Computed values

formula, space group, case, theory, result
orthorhombic VMnB₄, "Pmmm, no. 47", -, GGA-PBEsol, DOS within ~0.4 eV of EF 0.455 states/eV per atom; spin polarisation of the electronic states near the Fermi level 6.59 %; highest spin moment of any atom 1.665 μ_B
lautite (CuAsS), "Pnma, no. 62", -, GGA-PBE, DOS within ~0.4 eV of EF 0.105 states/eV per atom
orthorhombic Zr₃WRu₂Si₃, "Amm2, no. 38", -, GGA-PBE, DOS within ~0.4 eV of EF 0.409 states/eV per atom
trigonal CuZnO₂, "P3m1, no. 156", "point defect N_O (next to 3 Cu and 1 Zn), sublattice concentration 1/18", DFT-LDA, DOS within ~0.4 eV of EF 0.698 states/eV per atom